ZrPdSn [#216] | DD-RSH-CAM with spin-orbit coupling | theoretical Eg^dir − Eg (DD-RSH-CAM): 0.56 eV